{"formula": "breakdown of Mo(C₆H₆)₂* into Mo(C₆H₆)* and C₆H₆* on an Mo(110) surface carrying a preadsorbed H layer of 11.4 atoms per nm²", "case": "1.75 nm² cell", "xc": "optB88-vdW//rev-vdW-DF2", "remark": "the same calculation in rev-vdW-DF2 missed its lab check on clean surfaces' barriers; the clean surface's value is doubtful; DFT didn't follow the whole path; it binds differently on the clean surface", "change in apparent activation energy relative to the clean surface, both measured from the gas phase [eV]": 1.37}